Within TPSS, ordered W0.5Mo0.5Pt2 in P4/mmm, no. 123 (+2.4% uniaxial strain along [001], other dimensions held) is found to have a density of electronic states g(E) within roughly 0.2 eV on either side of the Fermi level of 0.692 states/eV per atom, a strain energy per atom of 11.19 meV/atom and a stress along the uniaxial loading direction (positive for tension) of 9.678 GPa.